DFT results

* Au4Pb2As2PSb (space group Cm): PBE (remark: doubtful: the cell and its end members may not have kept one structure) formation energy referenced to the Cm phases of Au4Pb2P3Sb and Au4Pb2As3Sb 5.346 meV per atom